DFT results

Within PBEsol (partly with r2SCAN force constants) + T-matrix and Boltzmann transport, La on C's site in C in Fd-3m (charge +1, no free-carrier scattering, 1e20 defects/cm³) (remark: the same calculation in r2SCAN missed its lab check on dopants that give free carriers; from a small supercell, whose images affect the defect strongly) is found to have a reduction of the lattice thermal conductivity at 300 K of 84 % and an added thermal resistivity at 300 K of 2.3 m K/kW.

Within r2SCAN + T-matrix and Boltzmann transport, the point defect Nᵢ in diamond cubic elemental silicon (1 × 10²⁰ cm⁻³ neutral defects, each with 1 unpaired spin) (remark: this method missed its lab check; leaves out scattering by the defect's spin or reorientation) is found to have a reduction of the lattice thermal conductivity at 300 K of 39 % and an added thermal resistivity at 300 K of 3.9 m K/kW.

Within r2SCAN + T-matrix and Boltzmann transport, the point defect Sn_Ga in IGZO in R3m (ordered approximant, 1e20 defects/cc, each with charge +1, excl. free-carrier scattering, directional avg.) (remark: this method missed its lab check on dopants that give free carriers; the defect's scattering is probably a little low; the real, disordered material conducts heat much less well; probably a little high, from the phonon mesh) is found to have a reduction of the lattice thermal conductivity at 300 K of 6.6 % and an added thermal resistivity at 300 K of 2.8 m K/kW.

The point defect H_O in alpha-gallium sesquioxide (charge state +1, free-carrier scattering neglected, defect concentration 1 × 10²⁰ cm⁻³, directionally averaged) was studied in r2SCAN + T-matrix and Boltzmann transport (remark: this method missed its lab check on dopants that give free carriers; the defect's scattering is probably a little low), where its reduction of the lattice thermal conductivity at 300 K equals 6.4 % and its added thermal resistivity at 300 K equals 4.2 m K/kW.